DFT results

| Compound | System | Method | Remark | Result |
|---|---|---|---|---|
| fluorinated α-Al₂O₃(0001) (5.1 nm⁻² terminal F, 5.1 nm⁻² bridging F) | etch step *AlF2 + *O + HF(g) + H2O(g) → *AlF2-F + *O-H + H2O(g) (HF splitting its H-F bond over AlF2 and O, with H2O as the proton's relay), 1.37 nm² surface cell | rev-vdW-DF2//r2SCAN+rVV10 | not checked against measurements | reaction energy (from the separated reactants to the separated products, at the best site found) -0.64 eV |
| amorphous Si₃N₄ surface terminated with 4.3 NH₂ and 4.3 NH per nm² | etch step (*N)SiF3 + HF(g) → *NH + SiF4(g) (HF breaking the last Si-N back bond, with a neighbouring group of the surface as the proton's relay; once the site has reacted with 2 HF), initial coordination shell of the reacting Si: 3 F at 1.57, 1.58 and 1.59 Å plus 1 N at 1.68 Å, scissile bond 1.68 Å, supercell area 1.16 nm² | rev-vdW-DF2//r2SCAN+rVV10 | not checked against measurements; its edge-sharing tetrahedra may be unusually reactive; one patch of a glass that a learned potential made; one site of one small amorphous model; the reference surface relaxed to a lower form; the surface is metastable, as it has a lower form | reaction energy (from the separated reactants to the separated products) -0.73 eV; reaction energy (from the separated reactants to the adsorbed products, before desorption) -1.05 eV; desorption energy of the gaseous product 0.31 eV |
| silicon (amorphous, hydrogenated, 10 at.% H, cell formula H₁₂Si₁₀₈) | reaction Si-H + HBr → Si-Br + H2 of one molecule with one Si-H bond, selected Si–H bond, r = 1.49 Å, low TS energy, Si (attacked) 1.49 Å from H and 2.37, 2.42, 2.48 Å from its Si neighbours, H (leaving) bound to 1 Si | PBE0-D3(BJ) on r2SCAN+rVV10 geometries | the same calculation in r2SCAN+rVV10 missed its lab check on reaction energies; a learned potential made the glass; some cells of the glass have a lower form | reaction energy (from the free gas and the empty glass, with the by-product removed to the gas, negative if favourable) -0.97 eV |
| dissociation of PH₃* into PH₂* and H* on Si-terminated hexagonal MoSi₂(101̄1) | - | r2SCAN+rVV10//rev-vdW-DF2 | not checked against measurements; the surface itself rearranges | reaction energy (each species adsorbed separately) -1.07 eV |
| hydroxylated hexagonal La2O3(0001), with 10.0 OH per nm² | reaction O-H* + O-Ti(NMe2)3* → (O)2Ti(NMe2)2* + HNMe2 (later ligand exchange; following O-H* + Ti(NMe2)4 → O-Ti(NMe2)3* + HNMe2; the grafted Ti is bonded to one O and one OH of the surface), 1.20 nm² cell | ωB97M-V//r2SCAN+rVV10 | not checked against measurements | reaction energy (to the adsorbed products, before desorption) 0.16 eV |
| ZnF₂(110) with one added ZnF₂ unit | ligand transfer F* + Al(CH3)3 → CH3* + AlF(CH3)2, which hands CH3 to the added Zn atom (originally bonded to 5 F), 1.65 nm² surface cell | r2SCAN+rVV10 | not checked against measurements; a surface atom is also pulled from its site | reaction energy (from the separated reactants to the separated products) -0.75 eV; reaction energy (from the separated reactants to the adsorbed products, before desorption) -2.98 eV; desorption energy of the gaseous product 2.23 eV |
| otherwise H-covered Ge(001)-2×1 | reaction SnCl3* + H* → SnCl2* + HCl(g) (elimination from an adsorbed fragment; the group's Cl leaves with the other site's H) at the two atoms of one dimer (Ge-SnCl3 and Ge-H), 2.56 nm² cell | RPBE//r2SCAN+rVV10 | not checked against measurements; the path's product lies well above the lowest; the surface rearranged as it relaxed | reaction energy (to the separated products) 1.54 eV; reaction energy (to the adsorbed products, before desorption) 1.57 eV; desorption energy of the gaseous product -0.03 eV |
| the reaction CH3CCHC* → CH2CCHC* + H* on Sc/Si-terminated ScSi(010) (axes c < a < b) | - | optB88-vdW//rev-vdW-DF2 | not checked against measurements | reaction energy (each species adsorbed separately) 0.41 eV |
| a-SiBCN (8 at.% H, Si₂₈B₂₄N₅₄C₈H₁₀ supercell) | reaction Si-N + HBr → Si-Br + H-N of one molecule with one Si-N bond, lowest value found among bonds of this type | r2SCAN+rVV10 | this method missed its lab check on reaction energies; the glass is a bond-switching model; this glass's gap and easiest reactions may be those of defects | reaction energy (from the free gas and the empty glass, negative if favourable) -1.32 eV |
| elementary step Co(CO)₂* → Co(CO)* + CO* on CoAl(110) (Al/Co termination) precovered with 6.6 Al(CH₃) per nm² | surface cell area 0.91 nm² | rev-vdW-DF2 | this method puts whole depositions too far uphill; the layer rearranges into a higher form than its reference, and a lower one may exist; an adsorbed state may be short-lived | reaction energy (each species adsorbed separately) -0.83 eV |
| glassy InGaZnO₄ | reaction Ga-O + CH3OH → Ga-OCH3 + H-O of one molecule with one Ga-O bond, one scissile bond (1.91 Å, chosen for a low TS), attacked Ga center bound to 5 O, leaving-group O to 2 Ga and 1 In at 104° and 105° to the scissile bond | PBE0-D3(BJ) on r2SCAN+rVV10 geometries | the same calculation in r2SCAN+rVV10 missed its lab check on reaction energies; a learned potential made the glass; other bonds change too; the search is unsure in glasses with a metal | reaction energy (from the free gas and the empty glass, negative if favourable) 0.61 eV |
| otherwise hydrogen-terminated diamond (111) | reaction F* + H* → HF(g) (recombinative desorption) at two neighbouring top atoms (C-F and C-H), 0.88 nm² supercell | HSE06-D3(BJ)//r2SCAN+rVV10 | not checked against measurements; a structure isn't fully relaxed | reaction energy (to the separated products) 3.56 eV |